DFT results

Calculations on RhPdO2 (R-3m) with PBEsol yield an electronic DOS in a window of about ±0.2 eV centered on the Fermi energy of 0.164 states/eV per atom and an average vF of 5.355 10⁵ m/s.

Calculations on Ti2Pt2PbSi (P-4m2, no. 115) with PBEsol (remark: doubtful) yield a static dielectric constant κ of 26.7.

With r2SCAN, we obtain for Mg4ZnS2Te3 (R3m, no. 160) (remark: without LO-TO splitting) a top zone-centre optical mode of 372 cm^-1.

With MACE-MPA-0 (machine-learned potential), we obtain for Li5PS (P4/mmm, no. 123) a mean atomic volume of 14.4 Å³/atom.